Crystal; Symmetry; Functional; Result
PtTeCl2; P-1, #2; r2SCAN + SOC; "valence-band spin splitting 0.00 meV; coefficient α of the SOC-induced valence-band spin splitting 0.00 eV Å; SOC-induced conduction-band spin splitting 0.00 meV; k-linear conduction-band spin-splitting coefficient 0.00 eV Å"
K2SrZrTe4; P2/m, #10; r2SCAN + SOC; "valence-band spin splitting 0.00 meV; coefficient α of the SOC-induced valence-band spin splitting 0.00 eV Å; SOC-induced conduction-band spin splitting 0.00 meV; k-linear conduction-band spin-splitting coefficient 0.00 eV Å"
N2O4; P21/c; r2SCAN + SOC; "valence-band spin splitting 0.00 meV; coefficient α of the SOC-induced valence-band spin splitting 0.00 eV Å; SOC-induced conduction-band spin splitting 0.00 meV; k-linear conduction-band spin-splitting coefficient 0.00 eV Å"
Na2GeP2; Ibam, #72; r2SCAN + SOC; "valence-band spin splitting 0.00 meV; coefficient α of the SOC-induced valence-band spin splitting 0.00 eV Å; SOC-induced conduction-band spin splitting 0.00 meV; k-linear conduction-band spin-splitting coefficient 0.00 eV Å"
Rb3Cd2Cl4F3; Imm2, #44; r2SCAN + SOC; "valence-band spin splitting 2 meV; SOC-induced conduction-band spin splitting 0.00 meV"
Tl2Ti(BO3)2; R-3m, #166; r2SCAN + SOC; "valence-band spin splitting 0.00 meV; coefficient α of the SOC-induced valence-band spin splitting 0.00 eV Å; SOC-induced conduction-band spin splitting 0.00 meV; k-linear conduction-band spin-splitting coefficient 0.00 eV Å"
TiO2; Pbcn, #60; r2SCAN + SOC; "valence-band spin splitting 0.00 meV; coefficient α of the SOC-induced valence-band spin splitting 0.00 eV Å; SOC-induced conduction-band spin splitting 0.00 meV; k-linear conduction-band spin-splitting coefficient 0.00 eV Å"
SrLa2O4; Pnma, #62; r2SCAN + SOC; "valence-band spin splitting 0.00 meV; coefficient α of the SOC-induced valence-band spin splitting 0.00 eV Å; SOC-induced conduction-band spin splitting 0.00 meV; k-linear conduction-band spin-splitting coefficient 0.00 eV Å"
B8O; Cm, #8; r2SCAN + SOC; "valence-band spin splitting 0.00 meV; SOC-induced conduction-band spin splitting 0.00 meV"
NaPdGaO4; Imma, #74; r2SCAN + SOC; "valence-band spin splitting 0.00 meV; coefficient α of the SOC-induced valence-band spin splitting 0.00 eV Å; SOC-induced conduction-band spin splitting 0.00 meV; k-linear conduction-band spin-splitting coefficient 0.00 eV Å"
C9H10O2; P2_1, #4; r2SCAN + SOC; "valence-band spin splitting 0.00 meV; SOC-induced conduction-band spin splitting 0.00 meV"
CaBi2PtO6; R3, #146; r2SCAN + SOC; "valence-band spin splitting 210 meV; SOC-induced conduction-band spin splitting 110 meV; k-linear conduction-band spin-splitting coefficient 0.67 eV Å"